Task: estimate the r²SCAN result for neutral hydrogen in an interstitial position (H_{i}) in Al1 Ca1 F6 In1 (P312) (27-site supercell, all Δμ = 0 relative to the elemental phases).
Answer: defect formation energy 1.47 eV

Task: estimate the r2SCAN+D3(BJ) result for a 2D slab of ordered WS1.5Te0.5 (P2/m) (thickness of 2 layers).
Answer: ionization potential 5.82 eV

Task: estimate the SevenNet-l3i5 (machine-learned potential) result for an iron dopant on a copper site (Fe_{Cu}) in Ba2 Cu1 Zn1 (P6_3/mmc) (substituted fraction x = 1/8).
Answer: substitution energy 1.50 eV

Task: estimate the GGA-PBEsol result for Al4 La1 Y5 (P4/mmm).
Answer: lowest optical phonon at the zone centre (negative if imaginary) 56.33 cm⁻¹

Q: What does r²SCAN give for an indium dopant on a gallium site (In_{Ga}) (4-fold site) in Au4 Ga3 Ge1 Sr2 (C222) (substituted fraction x = 1/9)?
A: The lattice constant a is 6.433 Å, the lattice constant b is 6.431 Å, the lattice constant c is 10.51 Å, the mean distance from the doped site to its 4 nearest neighbours is 2.783 Å and the change in volume per atom is 1.258 %.

Q: What does DFT-LDA give for Pd2 Sc3 (P4/mmm)?
A: The density of states within about 0.2 eV of the Fermi level is 1.088 states/eV per atom.

Q: What does SG4 give for a nitrogen dopant on an oxygen site (N_{O}) (next to 2 Nb) in Ba3 Na1 Nb2 O9 (P-3m1) (substituted fraction x = 1/18)?
A: The density of states within about 0.4 eV of the Fermi level is 0.458 states/eV per atom.

Q: What does DFT-LDA give for an indium dopant on a germanium site (In_{Ge}) (next to 1 Ge and 3 P) in As1 Ge3 P2 (C2/m) (substituted fraction x = 1/18) (remark: doubtful)?
A: The net spin moment of the cell is 0.122 μB and the largest spin moment on one atom is 0.009 μB.

Q: What does DFT-LDA give for chalcopyrite CuBSe2?
A: The calculated band gap is 1.37 eV.

Q: What does GGA-PBEsol give for a neutral La vacancy in LaNi4Si (Cmmm) (36-atom cell)?
A: The density of states within about 0.4 eV of the Fermi level is 0.659 states/eV per atom.

Task: estimate the BEEF-vdW result for a neutral Cu-on-Ge antisite (site 1 of 3) in La2Cu3GaGe4 (P-4m2) (30-atom cell, from the pure elements) (remark: doubtful: it includes the strain energy of another functional's geometry).
Answer: defect formation energy 0.40 eV

Q: What does GW (G₀W₀@r2SCAN) give for neutral hydrogen in an interstitial position (H_{i}) in Cs1 F6 Hg1 Sc1 (P312) (27-atom supercell) (remark: doubtful)?
A: The calculated widest gap near the Fermi level is 3.406 eV.